Computed values

Compound	Space group	Case	Theory	Remark	Result
4H-SiC	-	substitutional Mn impurity at the C site, 4H, C(k) site, q = +1, 2 unpaired electrons, off-center Mn resembling an interstitial-vacancy pair, phonon-carrier scattering neglected, defect concentration 1×10²⁰ cm⁻³	HSE06 (partly with r2SCAN force constants) + T-matrix and Boltzmann transport	the same calculation in r2SCAN missed its lab check on dopants that give free carriers; the defect's scattering is probably a little low; leaves out scattering by the defect's spin or reorientation; from a small supercell, whose images affect the defect strongly	in-plane (⊥ c) lattice thermal conductivity at 300 K 167 W/(m K); c-axis lattice thermal conductivity κ$_L$ at 300 K 150 W/(m K)
slab model of the monoclinic ZrO$_2$ (001) surface (P21/c, free-standing, 6 cation layers)	-	2×1 cell, bare, doped with 2 In for Zr and 1 O vacancy per 54 Å² cell, dopants in the middle layers	PBEsol on r2SCAN+rVV10 geometries	not checked against measurements; the doped film is only metastable	E$_{sol}$(In) per In, bixbyite In$_2$O$_3$ absorbed, monoclinic ZrO$_2$ expelled 0.894 eV per In; magnitude of the change in the vacuum-level step ΔE$_{vac}$ due to doping 0.29 eV
V_N defect in the interface region of Si$_3$N$_4$ on Si(001)	-	2.1 Å into the amorphous Si3N4 from interface 1	HISS	one site in one model; one charge is only metastable; the defect moves or rebonds away from this site; the same calculation in HSE06 missed its lab check	E(+1/0) − E$_V$, with E$_V$ of Si 2.21 eV; E(+1/-1) − E$_V$, with E$_V$ of Si 1.95 eV
wurtzite-structured Ga$_{0.67}$Sc$_{0.33}$N(0001) thin film with tungsten-terminated WN(0001) top and bottom electrodes shorted together	-	8 cation planes thick, ordered alloy with zigzag chains of the rarer cation, NiAs-type WN strained to fit the film, single domain	r2SCAN+rVV10	not checked against measurements; an interface reacted	electric field across the film thickness (negative when opposing the polarisation) 0.2 MV/cm
ruthenium monosilicide (RuSi)	No. 221	$\mathrm{Y_{Si}}$ defect	optB86b-vdW on r2SCAN geometries	not checked against measurements	heat of solution of yttrium (references: bulk Y and bulk Si) 0.72 eV
cubic diamond (carbon)	-	$\mathrm{N_{i}}$ defect, charge +1	PBEsol (partly with r2SCAN force constants) + T-matrix	not checked against measurements; from a small supercell, whose images affect the defect strongly; the force constants are rough	lowest resonant phonon-scattering frequency, sharp or broad, from the scattering phase shifts 9.1 THz
osmium (Os)	No. 194	in shear on (0001) along [2-1-10], other stresses relaxed	r²SCAN	past the first instability in r2SCAN	true shear stress τ at γ = 10.5% 24.3 GPa; true shear stress τ at γ = 12.2% 26.2 GPa; true shear stress τ at γ = 14% 27.3 GPa; true shear stress τ at γ = 15.6% 27.6 GPa; true shear stress τ at γ = 17.5% 27.1 GPa; true shear stress τ at γ = 21% 22.9 GPa
wurtzite ZnO	P63mc	Ag on Zn's site next to N on O's site, charge +2, spin 1, about Cs symmetry, nucleus: Zn with 4 O at 1.92 to 2.11 Å, 2.89 Å from the atom with the most spin, mean of 2 alike	HSE06	the isotropic part lacks core polarization	zinc-67 hyperfine interaction along the principal axis of weakest coupling 3.36 MHz; ⁶⁷Zn HFC tensor eigenvalue of intermediate magnitude 3.55 MHz; ⁶⁷Zn principal hyperfine coupling constant (largest in magnitude) 6.62 MHz
orthorhombic Hf0.5Zr0.5O2 between W(001) electrodes with 6.0 more O per nm²	-	O atom (bonded to 1 W at 2.00 Å and 2 Zr at 2.09 to 2.12 Å; 3.4 Å from the defect's centre; 2.1 Å into the orthorhombic Hf0.5Zr0.5O2 from the electrode's outer plane that the polarization points towards) at C on O's site (in the electrode's outer plane that the polarization points towards) in a stack	LAK ΔSCF on r2SCAN geometries	atoms' shifts narrowly missed their lab check; one small model of the interface; the stack has a lower, rebuilt form; atoms move off their sites; the shift's zero is unsure by a few tenths of an eV	O 1s core-level binding-energy shift relative to the mean line 3 to 5.5 Å from the metal in the defect-free orthorhombic Hf$_{0.5}$Zr$_{0.5}$O$_2$ 0.05 eV
zinc-blende ZnS	-	$\mathrm{Ba_{Zn}}$ defect	r2SCAN with HSE06 band edges	-	ZPL energy for electron capture by the +1 charge state 3.03 eV; reorganization energy for electron capture by the q = +1 defect 0.48 eV; mean phonon energy E$_{ph}$ for capture of an electron by the +1 charge state 25 meV; lower bound to the Huang-Rhys S factor for electron capture at a centre in charge state +1 19.3; classical ΔE$_b$ for nonradiative electron capture at charge +1 3.37 eV; emission FWHM at 300 K for electron capture in charge state +1 0.39 eV
amorphous InGaO_x (In/Ga = 3/1)	-	O atom (bonded to 3 In and 1 Ga; 2.34 Å from the defect) at an O vacancy (charge +2; the missing O was bonded to 3 In and 1 Ga; nearest metals In at 2.1 Å, In at 2.2 Å, In at 2.6 Å, Ga at 2.6 Å and In at 3.6 Å)	r²SCAN	such values missed their lab check; a learned potential made the glass	electric quadrupole coupling constant C_Q of the O-17 nucleus 3.57 MHz; electric-field-gradient (EFG) asymmetry η 0.77
hafnium oxide (HfO$_2$)	No. 29	$\mathrm{La_{Hf}}$-$\mathrm{Zr_{Hf}}$, charge 0, spin 1/2, about C1 symmetry, nucleus: La with 8 O at 2.29 to 2.97 Å, part of the defect, 2.32 Å from the atom with the most spin	r2SCAN on HSE06 geometries	a lower, rearranged state exists; the electron may be partly the host's own; the isotropic part lacks core polarization	¹³⁹La isotropic hyperfine coupling constant 128 MHz; ¹³⁹La dipolar hyperfine term A$_{dip}$ (A∥ = A$_{iso}$ + 2A_dip) 53.4 MHz
amorphous InGaZnO4	-	Ga atom (bonded to 4 O; 3.26 Å from the defect) at interstitial H (charge -1; as H on metal; nearest metals Ga at 1.7 Å, Zn at 1.7 Å, Zn at 2.7 Å, Ga at 3.3 Å and Ga at 3.3 Å)	HSE06 on r2SCAN geometries	such values missed their lab check; a learned potential made the glass; usually not the lowest form at this charge; includes a lasting rearrangement of the glass	C_Q(⁷¹Ga) 10.6 MHz
magnesium and zirconium co-doped Al$_{0.75}$Sc$_{0.25}$N, rocksalt phase, at 4.17% and 4.17% of the cation sites, respectively	-	stress-free, one quasi-random Al32Sc12Zr2Mg2N48 cell	PBEsol	not checked against measurements	cell parameter a 4.211 Å
second intermediate state on the reaction path for Ga–P bond rupture by H$_3$PO$_4$ in water-solvated Ga(OH)$_2$(H$_2$O)-PH$_2$ (cluster model for GaP)	-	4 further explicit waters, etchant at 1 mol/L, a path on which the metal first binds the new group; at this point: with the bond whole and a new group other than water on the metal	ωB97M-V/SMD//B3LYP-D4	-	Ga–P(leaving group) Wiberg bond index 0.69; intrinsic atomic orbital (IAO) charge on the Ga center 1.16 e; intrinsic atomic orbital (IAO) charge of the departing phosphorus 0.33 e
vapor-phase exchange reaction of IrCl(CO)$_3$ with SiH$_3$N(CH$_3$)$_2$ yielding Ir(N(CH$_3$)$_2$)(CO)$_3$ and SiH$_3$Cl	-	-	transition-state theory with Eckart tunneling on PBE0-D3(BJ)//ωB97X-D3(BJ)	not checked against measurements	log₁₀ of the rate coefficient in cm³ molecule⁻¹ s⁻¹ at 100 °C in the high-pressure limit -21.5; log₁₀ of the rate coefficient in cm³ molecule⁻¹ s⁻¹ at 200 °C in the high-pressure limit -20.4; log₁₀ of the rate coefficient in cm³ molecule⁻¹ s⁻¹ at 300 °C in the high-pressure limit -19.6; log₁₀ of the rate coefficient in cm³ molecule⁻¹ s⁻¹ at 400 °C in the high-pressure limit -19.0
vacancy-compensated Y-doped Pca2₁ ZrO$_2$, Y on 12.5% of cation sites and vacancies on 3.12% of O sites	-	(001) film at -2% biaxial strain, one quasi-random Zr28Y4O62 cell	r2SCAN+rVV10	a more distorted form of the stress-free polar phase is lower	crystal volume per cation-sublattice site 33.81 Å³; average polar anion displacement relative to the fluorite structure 0.237 Å; mean biaxial stress (tension positive) -8.8 GPa
In-Ga-Zn oxide (amorphous, 5:1:6 metal atomic ratio)	-	Zn atom (bonded to 5 O; 3.95 Å from the defect) at interstitial H (charge +1; as a hydroxyl; nearest metals Zn at 2.4 Å, Ga at 2.6 Å, Zn at 2.6 Å, Zn at 2.7 Å and In at 2.8 Å)	HSE06 on r2SCAN geometries	such values missed their lab check; a learned potential made the glass; the sign means little, as η is near 1	QCC C_Q for Zn-67 15.0 MHz
beta-silicon nitride	-	$\mathrm{B_{Si}}$-$\mathrm{Hf_{Si}}$, charge 0, spin 1/2, about Cs symmetry, nucleus: Si with 4 N at 1.73 to 1.76 Å, 3.2 Å from the atom with the most spin, mean of 2 alike	r2SCAN on HSE06 geometries	the isotropic part lacks core polarization	A$_{iso}$(²⁹Si) 5.61 MHz; ²⁹Si anisotropic hyperfine parameter b (with A∥ = a + 2b) -0.60 MHz
N-terminated ε-TaN(10-11) with subsurface interstitial O	-	1.2 O atoms/nm², most stable site up to 2.15 Å deep	rev-vdW-DF2	metastable, as a structure with a displaced host atom lies lower	O vib. freq. (fixed host, min. of 3 modes) 432 cm^-1; vibrational wavenumber of O in the frozen host (intermediate mode of three) 655 cm^-1; vibrational wavenumber of O in the frozen host (highest of its three modes) 727 cm^-1
gas-phase oxidative addition Rh(hfac)(CO)$_2$ + Si$_2$H$_6$ → Rh(SiH$_3$)$_2$(hfac)(CO)$_2$	-	hfac: hexafluoroacetylacetonate	transition-state theory with Eckart tunneling on PBE0-D3(BJ)//ωB97X-D3(BJ)	the same calculation in ωB97M-V missed its lab check on rates; may be far slower at low pressure	log₁₀ of the rate coefficient in cm³ molecule⁻¹ s⁻¹ at 100 °C in the high-pressure limit -24.4; log₁₀ of the rate coefficient in cm³ molecule⁻¹ s⁻¹ at 200 °C in the high-pressure limit -22.4; log₁₀ of the rate coefficient in cm³ molecule⁻¹ s⁻¹ at 300 °C in the high-pressure limit -21.0; log₁₀ of the rate coefficient in cm³ molecule⁻¹ s⁻¹ at 400 °C in the high-pressure limit -20.1
gas-phase reaction CpRh(C4H6) + PH$_3$ → Rh(CH$_2$CHCHCH$_2$)(PH$_2$) + C5H6	-	-	CCSD(T)//ωB97X-D3(BJ)	the same calculation in ωB97M-V missed its lab check on transition metals' reaction enthalpies	enthalpy of reaction at 298 K 185.9 kJ/mol
C diffusion along the coincidence interface of Rh(111) with Ti(0001)	-	matched at 16:13 surface cells, rotated by 13.9°, Ti strained by 1.6% and 1.6%	r²SCAN	this method missed its lab check; an idealized interface; metastable, as the host can rebuild around the defect	relative energy of substitutional C, referenced to the most stable C state there 1.41 eV
unmodified silver (111)	-	ordered monolayer of the phosphonic acid C8H19O3P (R-PO(OH)2 → RPO3* + H2, R = octyl), 4.63 molecules per nm², 1 per cell	BEEF-vdW on rev-vdW-DF2 geometries	not checked against measurements	monolayer formation energy per molecule from the uncoated substrate and the vapor (negative values favorable) 0.36 eV; surface work function prior to functionalisation 4.65 eV